Simulation summary

| crystal | space group | system | theory | remark | result |
|---|---|---|---|---|---|
| tungsten mononitride (WN) | Pm3̄m | Ar hopping between interstitial positions, in its equilibrium configuration Ar kicks out a host N atom and occupies its site | r2SCAN + harmonic transition-state theory | not checked against measurements; the lowest interstitial has a host atom off its site, which may take a high barrier to reach; in the undisturbed crystal it would dissolve less, bind to vacancies much more strongly and perhaps move faster; the small cell strains the interstitial, raising its energy; one saddle of the network is mostly a move of host atoms, with an assumed prefactor; a lower path may have been missed; most of the impurity would be trapped at vacancies, so a measured diffusivity would be lower; reaching this path from the most stable site may cost more | log₁₀[D(100 °C)/(m² s⁻¹)] -60.2; log₁₀[D(400 °C)/(m² s⁻¹)] -36.8; log₁₀[D(800 °C)/(m² s⁻¹)] -26.0; apparent activation energy of the diffusion coefficient at 400 °C 3.89 eV; common logarithm of the diffusion frequency factor D₀ in m²/s at 400 °C -7.7 |
| zinc-blende silicon carbide | - | point defect W_Si, 3C polytype, charge 0, spin 1, about Td symmetry, nucleus: Si with 4 C at 1.88 to 1.89 Å, 5.35 Å from the atom with the most spin, mean of 12 alike | DFT-HSE06 | - | Voronoi atomic spin population ρ 0.001 electrons |
| subsurface oxygen occupying an interstitial position in Al-terminated RuAl(100) | - | weakest-bound of 4 O_ads per cell (5.6 nm⁻²) taken to its lowest-energy O_sub site ≤ 2.15 Å deep, the rest remaining O_ads | rev-vdW-DF2 | metastable, as a structure with another adatom moved lies lower | vibrational wavenumber of O in the frozen host (lowest of its three modes) 524 cm^-1; median of the three oxygen vibration frequencies in the rigid-lattice approximation 549 cm^-1; largest of the three oxygen vibration frequencies in the rigid-lattice approximation 679 cm^-1 |
| bare Cu(100) surface | - | Xe atom (bonded to Cu of the surface) of reacted XeF2 (split into Xe (on Cu) and 2 × F (on Cu)), surface coverage 0.99 nm⁻² | RPBE ΔSCF on r2SCAN+rVV10 geometries | not checked against measurements; other products may be lower | XPS chemical shift of Xe 3d5/2 vs. Xe bonded to 2 F in XeF₂(g) (adsorbate-free surface work function added) -4.88 eV |
| bare m-HfO₂(001) surface | - | surface Hf atom (bonded to 6 O, and to F of the adsorbate; 1.0 Å below the adsorbate-free surface's top heavy atom) beside reacted SiF4 (split into F3Si (on Hf and O) and F (on Hf)), surface coverage 0.95 nm⁻² | r2SCAN ΔSCF on r2SCAN+rVV10 geometries | its lab check passed, but had no case like this; the surface is metastable, as it has a lower form; its calibration, in a metal, may not carry over; other products may be lower; less sure for a transition metal in a compound | Hf 4f7/2 core ionization energy (relative to the vacuum level of the surface with no adsorbate, calibrated using one experimental peak) 22.10 eV |
| the gas-phase abstraction Ir(acac)(CO)2 + F → Ir(CH3C(O)CHC(CH2)O)(CO)2 + HF | - | acac: acetylacetonate | ωB97M-V//ωB97X-D3(BJ) | this method missed its lab check on transition metals' reaction enthalpies | heat of reaction ΔH at 298 K -165.6 kJ mol⁻¹; Gibbs free energy of reaction at 100 °C and 1 bar -172.3 kJ mol⁻¹; Gibbs free energy of reaction at 200 °C and 1 bar -174.5 kJ mol⁻¹; Gibbs free energy of reaction at 300 °C and 1 bar -176.9 kJ mol⁻¹; Gibbs free energy of reaction at 400 °C and 1 bar -179.3 kJ mol⁻¹ |
| Si(110), with one H on each top Si atom | - | etch step (*Si)(*SiH)2Si• + SF4(g) → (*Si)(*SiH)2SiF + SF3(g) (the dangling bond taking F from SF4), 1.25 nm² cell | HSE06-D3(BJ)//r2SCAN+rVV10 | not checked against measurements; a structure isn't fully relaxed; its electronic state is in doubt | desorption energy of the gas-phase product 0.20 eV |
| the gas-phase dissociation PdCl2(tmeda) → PdCl2 + tmeda | - | tmeda: tetramethylethylenediamine | PBE0-D3(BJ)//ωB97X-D3(BJ) | not checked against measurements | bond dissociation energy (BDE) at 0 K 3.05 eV |
| titanium silicon carbide (Ti₃SiC₂) | P6₃/mmc | vacancy-assisted Fe migration, substitutional on the Si site, paired with V_Si | optB86b-vdW on r2SCAN geometries | the same calculation in r2SCAN missed its lab check; a lower path may be missing; diffusion in real samples may be far faster | Q with thermal equilibrium vacancies (relative to bulk Si) 3.15 eV |
| polar o-ZrO₂ co-doped with cation-site Al (3.12%) and anion-site H (1.56%) | - | fully relaxed Zr₃₁AlO₆₃H supercell, one special quasi-random structure | r2SCAN+rVV10 | not checked against measurements | Hill average of the bulk modulus, KH 205 GPa; modulus of rigidity (Hill average) 106 GPa |
| I/Rh(111) with 5.4 I atoms nm⁻² adsorbed on the originally clean surface | - | removal of one surface atom as Rh(g), simulation cell with a 0.75 nm² cross-section parallel to the surface | RPBE//r2SCAN+rVV10 | not checked against measurements; an upper bound; r2SCAN+rVV10's magnetism here may be an artefact | energy required for removal at the least strongly held site found, any ligands being taken from the surface 5.69 eV |
| O/Ag(100) with 3.0 O atoms nm⁻² adsorbed on the originally clean surface | - | simulation cell with a 1.33 nm² cross-section parallel to the surface | r2SCAN+rVV10 | from a provisional projection | back-bond strength as mean ICOHP before modification, Ag–Ag bonds that stay intact at surface Ag bonding to 1 added O -0.65 eV; average back-bond ICOHP to Ag after surface modification (unbroken bonds, surface Ag with 1 added O) -0.60 eV |
| adsorbate-free GaP(110) | - | etch step *GaBr2 + HBr(g) → *GaBr2-Br + H (on 1 P), where Br is shared with Ga (HBr splitting its H-Br bond; once the site has reacted with 2 HBr), simulation cell with a 1.25 nm² cross-section parallel to the surface | r2SCAN+rVV10 | - | new Ga–Br bond length in the product 2.43 Å |
| sapphire (alumina) | - | point defect Ru_Al, charge +1, spin 1, about C1 symmetry, nucleus: O with 3 Al at 1.87 to 2.01 Å and 1 Ru at 1.93 Å, 1.93 Å from the atom with the most spin | DFT-HSE06 | - | ¹⁷O isotropic hyperfine coupling constant -3.21 MHz; ¹⁷O anisotropic hfi parameter (A∥ − a)/2 -5.31 MHz; ¹⁷O CQ -3.49 MHz; ηQ 0.59; Voronoi atomic spin population ρ 0.098 electrons; integrated s spin density inside the atomic PAW sphere 0.001 electrons |
| transition state in the aqueous oxidation of the Si-B bond of SiH2(OH)-BH3⁻ (a cluster model of boron-doped silicon) by H2O2 with F⁻ | - | 3 further explicit waters, etchant at 1 mol/L, its parts already together, one-step oxidation; at this point: Si-O forms, B-O forms, Si-B breaks, O-O breaks and H transfer | B3LYP-D4/C-PCM | continuum solvation is poor at so high a charge | Si(central)–B(leaving) bond length 2.076 Å; imaginary frequency magnitude 565 cm^-1; length of the forming Si–O bond 1.890 Å; angle between the forming bond and the leaving-group bond 81 degrees |
| gaseous Rh(C2H4)2(SiH3)2(acac) | - | acac: acetylacetonate | ωB97X-D3(BJ) | - | net dipole moment 3.02 D |